{"formula": "BaSr5Au6", "sg": "Cmmm", "xc": "r2SCAN meta-GGA", "unscreened plasma energy of free electrons [eV]": 4.96, "least unscreened plasma energy over polarisations [eV]": 4.88, "lowest plasmon [eV]": 2.53, "width of clear window above plasmon [eV]": 0.00, "plasmonic quality −ε1/ε2 at 633 nm": 0.72, "sunlight absorbed by an opaque piece [%]": 39}
{"formula": "intermetallic Ho5Tl3", "sg": "#193", "xc": "r2SCAN meta-GGA", "unscreened plasma energy of free electrons [eV]": 1.77, "least unscreened plasma energy over polarisations [eV]": 1.66, "lowest plasmon [eV]": 12.78, "sunlight absorbed by an opaque piece [%]": 48, "daylight through a 10 nm film [%]": 28, "width of hyperbolic range [eV]": 0.00}
{"formula": "intermetallic BaRhSn", "sg": "#14", "xc": "r2SCAN meta-GGA", "unscreened plasma energy of free electrons [eV]": 1.98, "least unscreened plasma energy over polarisations [eV]": 1.56, "lowest plasmon [eV]": 10.70, "sunlight absorbed by an opaque piece [%]": 51, "daylight through a 10 nm film [%]": 37, "width of hyperbolic range [eV]": 0.00}
{"formula": "Ni2GaGe2 (nickel gallium germanide)", "sg": "#59", "xc": "r2SCAN meta-GGA", "unscreened plasma energy of free electrons [eV]": 5.07, "least unscreened plasma energy over polarisations [eV]": 3.78, "lowest plasmon [eV]": 18.01, "plasmonic quality −ε1/ε2 at 633 nm": 0.13, "sunlight absorbed by an opaque piece [%]": 38, "daylight through a 10 nm film [%]": 20}
{"formula": "Ca2RhIr3P4 (calcium rhodium iridium phosphide)", "sg": "#115", "xc": "r2SCAN meta-GGA", "unscreened plasma energy of free electrons [eV]": 3.81, "least unscreened plasma energy over polarisations [eV]": 1.81, "lowest plasmon [eV]": 20.01, "plasmonic quality −ε1/ε2 at 633 nm": 0.31, "sunlight absorbed by an opaque piece [%]": 44, "daylight through a 10 nm film [%]": 36}
{"formula": "Y2AsSe", "sg": "#123", "xc": "r2SCAN meta-GGA", "unscreened plasma energy of free electrons [eV]": 4.84, "lowest plasmon [eV]": 16.69, "sunlight absorbed by an opaque piece [%]": 54, "daylight through a 10 nm film [%]": 67, "width of hyperbolic range [eV]": 0.00, "mean interband ε2 from 800 to 2500 nm": 2.4}
{"formula": "intermetallic La8InGa2", "sg": "#71", "xc": "r2SCAN meta-GGA", "unscreened plasma energy of free electrons [eV]": 2.39, "least unscreened plasma energy over polarisations [eV]": 2.33, "lowest plasmon [eV]": 10.72, "plasmonic quality −ε1/ε2 at 633 nm": 0.42, "sunlight absorbed by an opaque piece [%]": 34, "daylight through a 10 nm film [%]": 20}
{"formula": "Pd3Se (palladium selenide)", "sg": "#63", "xc": "r2SCAN meta-GGA", "unscreened plasma energy of free electrons [eV]": 3.59, "least unscreened plasma energy over polarisations [eV]": 3.42, "plasmonic quality −ε1/ε2 at 633 nm": 0.06, "sunlight absorbed by an opaque piece [%]": 40, "daylight through a 10 nm film [%]": 23, "width of hyperbolic range [eV]": 0.00}
{"formula": "CaAlGe (calcium aluminum germanide)", "sg": "#187", "xc": "r2SCAN meta-GGA", "unscreened plasma energy of free electrons [eV]": 4.42, "least unscreened plasma energy over polarisations [eV]": 3.70, "lowest plasmon [eV]": 0.96, "interband onset [eV]": 0.95, "width of clear window above plasmon [eV]": 0.00, "sunlight absorbed by an opaque piece [%]": 55}
{"formula": "La3Y2Se6 (lanthanum yttrium selenide)", "sg": "#166", "xc": "r2SCAN+rVV10", "unscreened plasma energy of free electrons [eV]": 2.98, "least unscreened plasma energy over polarisations [eV]": 0.26, "lowest plasmon [eV]": 1.54, "width of clear window above plasmon [eV]": 0.00, "sunlight absorbed by an opaque piece [%]": 60, "daylight through a 10 nm film [%]": 73}
{"formula": "intermetallic UMn4Al8", "sg": "#139", "xc": "r2SCAN meta-GGA", "unscreened plasma energy of free electrons [eV]": 3.56, "least unscreened plasma energy over polarisations [eV]": 3.19, "lowest plasmon [eV]": 16.79, "plasmonic quality −ε1/ε2 at 633 nm": 0.03, "sunlight absorbed by an opaque piece [%]": 42, "daylight through a 10 nm film [%]": 25}
{"formula": "intermetallic ScZn2In", "sg": "#38", "xc": "r2SCAN meta-GGA", "unscreened plasma energy of free electrons [eV]": 4.63, "least unscreened plasma energy over polarisations [eV]": 3.96, "lowest plasmon [eV]": 13.01, "plasmonic quality −ε1/ε2 at 633 nm": 0.16, "sunlight absorbed by an opaque piece [%]": 39, "daylight through a 10 nm film [%]": 23}
{"formula": "YNi2Si (yttrium nickel silicide)", "sg": "#62", "xc": "r2SCAN meta-GGA", "unscreened plasma energy of free electrons [eV]": 2.46, "least unscreened plasma energy over polarisations [eV]": 1.72, "lowest plasmon [eV]": 16.25, "plasmonic quality −ε1/ε2 at 633 nm": 0.15, "sunlight absorbed by an opaque piece [%]": 43, "daylight through a 10 nm film [%]": 24}
{"formula": "intermetallic ZrCuAl", "sg": "#74", "xc": "r2SCAN meta-GGA", "unscreened plasma energy of free electrons [eV]": 3.79, "least unscreened plasma energy over polarisations [eV]": 3.44, "lowest plasmon [eV]": 16.20, "plasmonic quality −ε1/ε2 at 633 nm": 0.24, "sunlight absorbed by an opaque piece [%]": 41, "daylight through a 10 nm film [%]": 30}
{"formula": "Ba2Pd4Ge3As", "sg": "#115", "xc": "r2SCAN meta-GGA", "unscreened plasma energy of free electrons [eV]": 3.90, "least unscreened plasma energy over polarisations [eV]": 2.34, "lowest plasmon [eV]": 12.32, "plasmonic quality −ε1/ε2 at 633 nm": 0.69, "sunlight absorbed by an opaque piece [%]": 39, "daylight through a 10 nm film [%]": 43}
{"formula": "intermetallic Yb2Pb", "sg": "#194", "xc": "r2SCAN meta-GGA", "unscreened plasma energy of free electrons [eV]": 1.71, "lowest plasmon [eV]": 11.94, "sunlight absorbed by an opaque piece [%]": 48, "daylight through a 10 nm film [%]": 18, "width of hyperbolic range [eV]": 0.00, "mean interband ε2 from 800 to 2500 nm": 26}
{"formula": "V6SnSb (vanadium tin antimonide)", "sg": "#200", "xc": "r2SCAN meta-GGA", "unscreened plasma energy of free electrons [eV]": 2.95, "lowest plasmon [eV]": 19.60, "plasmonic quality −ε1/ε2 at 633 nm": 0.10, "sunlight absorbed by an opaque piece [%]": 38, "daylight through a 10 nm film [%]": 15, "mean interband ε2 from 800 to 2500 nm": 44}
{"formula": "ScCo2SiB", "sg": "#107", "xc": "r2SCAN meta-GGA", "unscreened plasma energy of free electrons [eV]": 4.98, "least unscreened plasma energy over polarisations [eV]": 4.28, "lowest plasmon [eV]": 8.06, "plasmonic quality −ε1/ε2 at 633 nm": 0.17, "sunlight absorbed by an opaque piece [%]": 43, "daylight through a 10 nm film [%]": 30}
{"formula": "LaIr6Ge3Si", "sg": "#187", "xc": "r2SCAN meta-GGA", "unscreened plasma energy of free electrons [eV]": 2.77, "least unscreened plasma energy over polarisations [eV]": 2.52, "lowest plasmon [eV]": 21.96, "sunlight absorbed by an opaque piece [%]": 49, "daylight through a 10 nm film [%]": 22, "width of hyperbolic range [eV]": 0.00}
{"formula": "Sc2Pt2InGa3", "sg": "Cm", "xc": "r2SCAN meta-GGA", "unscreened plasma energy of free electrons [eV]": 4.09, "least unscreened plasma energy over polarisations [eV]": 3.42, "lowest plasmon [eV]": 14.09, "sunlight absorbed by an opaque piece [%]": 44, "daylight through a 10 nm film [%]": 24, "width of hyperbolic range [eV]": 0.00}
{"formula": "La2Pd4GaGe3 (lanthanum palladium gallium germanide)", "sg": "#115", "xc": "r2SCAN meta-GGA", "unscreened plasma energy of free electrons [eV]": 4.29, "least unscreened plasma energy over polarisations [eV]": 3.07, "lowest plasmon [eV]": 13.01, "plasmonic quality −ε1/ε2 at 633 nm": 0.38, "sunlight absorbed by an opaque piece [%]": 39, "daylight through a 10 nm film [%]": 38}
{"formula": "intermetallic ZrNiPt2", "sg": "#139", "xc": "r2SCAN meta-GGA", "unscreened plasma energy of free electrons [eV]": 4.12, "lowest plasmon [eV]": 13.45, "sunlight absorbed by an opaque piece [%]": 45, "daylight through a 10 nm film [%]": 19, "width of hyperbolic range [eV]": 0.00, "mean interband ε2 from 800 to 2500 nm": 30}
{"formula": "intermetallic ThPtAl", "sg": "#189", "xc": "r2SCAN meta-GGA", "unscreened plasma energy of free electrons [eV]": 2.77, "least unscreened plasma energy over polarisations [eV]": 2.35, "lowest plasmon [eV]": 15.22, "plasmonic quality −ε1/ε2 at 633 nm": 0.01, "sunlight absorbed by an opaque piece [%]": 43, "daylight through a 10 nm film [%]": 21}
{"formula": "La2RuGa6", "sg": "Fm-3m", "xc": "r2SCAN meta-GGA", "unscreened plasma energy of free electrons [eV]": 3.52, "lowest plasmon [eV]": 13.94, "sunlight absorbed by an opaque piece [%]": 47, "daylight through a 10 nm film [%]": 23, "mean interband ε2 from 800 to 2500 nm": 29}